Calculated properties

We ran DFT-PBE on Li2FeTe2 (space group P-4m2) (+0.5% biaxial strain in the (001) plane) (remark: not the ground state) and found that its volume per atom is 26.0 Å³/atom. We ran PET-OMAD-S (machine-learned potential) on AlGa₃In₂P₆ (space group Cm, monoclinic) and found that its volume per atom is 21.8 Å³/atom.